Formula	Case	Theory	Remark	Result
gaseous TiCl3(NSi2H6)	name: trichloro(disilylamido)titanium	PBE0-D3(BJ)//ωB97X-D3(BJ)	not checked against measurements	vertical IP 9.97 eV; electron affinity (vertical) 1.84 eV; electron affinity (adiabatic) 2.51 eV; anion vertical electron detachment energy (VEDE) 3.01 eV
gaseous c-C5H10	name: cyclopentane	r2SCAN-D4//ωB97X-D3(BJ)	this method's mean absolute error is over its lab check's limit	vertical IP 10.54 eV
gaseous SnMe2Br2	name: dibromodimethyltin	r2SCAN-D4//ωB97X-D3(BJ)	not checked against measurements	vertical IP 9.38 eV; first adiabatic ionization energy 9.23 eV; electron affinity (adiabatic) 1.43 eV; anion vertical electron detachment energy (VEDE) 2.76 eV
gaseous ZnCl(hfac)	name: chloro(hexafluoroacetylacetonato)zinc	r2SCAN-D4//ωB97X-D3(BJ)	not checked against measurements	vertical IP 10.07 eV; first adiabatic ionization energy 9.92 eV; electron affinity (vertical) 1.76 eV; electron affinity (adiabatic) 2.35 eV; anion vertical electron detachment energy (VEDE) 2.69 eV
gaseous LuI3	name: lutetium triiodide	r2SCAN-D4//ωB97X-D3(BJ)	not checked against measurements	vertical IP 8.98 eV; first adiabatic ionization energy 9.00 eV; electron affinity (adiabatic) 1.81 eV
gaseous SrCl2	name: strontium dichloride	r2SCAN-D4//ωB97X-D3(BJ)	not checked against measurements	vertical IP 9.67 eV; first adiabatic ionization energy 9.02 eV; electron affinity (vertical) 0.96 eV; electron affinity (adiabatic) 1.11 eV; anion vertical electron detachment energy (VEDE) 1.22 eV
gaseous SiClI2	name: chlorodiiodosilyl radical	B2GP-PLYP-D3(BJ)//ωB97X-D3(BJ)	not checked against measurements	vertical IP 8.23 eV; electron affinity (vertical) 2.14 eV; electron affinity (adiabatic) 3.08 eV; anion vertical electron detachment energy (VEDE) 3.61 eV
gaseous BH3(NMe3)	name: trihydrido(trimethylamine)boron	PBE0-D3(BJ)//ωB97X-D3(BJ)	not checked against measurements	vertical IP 10.05 eV; first adiabatic ionization energy 8.57 eV
gaseous Ru(CO)3(OH2)	name: aquatricarbonylruthenium	ωB97M-V//ωB97X-D3(BJ)	not checked against measurements	vertical IP 7.56 eV; first adiabatic ionization energy 6.59 eV; electron affinity (vertical) 0.36 eV; adiabatic electron affinity for forming the anion as weakly bound fragments 1.05 eV; VDE of the anionic complex of weakly interacting fragments 2.28 eV
gaseous In(O)H	name: hydridooxoindium	ωB97M-V//ωB97X-D3(BJ)	not checked against measurements	vertical IP 9.12 eV; first adiabatic ionization energy 8.88 eV; electron affinity (adiabatic) 0.95 eV
gaseous ZnH(NH2)	name: amidohydridozinc	B2GP-PLYP-D3(BJ)//ωB97X-D3(BJ)	not checked against measurements	vertical IP 9.20 eV; first adiabatic ionization energy 8.92 eV
gaseous Co(SiH3)(CO)	name: carbonyl(silyl)cobalt	r2SCAN-D4//ωB97X-D3(BJ)	not checked against measurements	vertical IP 8.77 eV; first adiabatic ionization energy 7.48 eV; electron affinity (vertical) 1.38 eV; electron affinity (adiabatic) 1.79 eV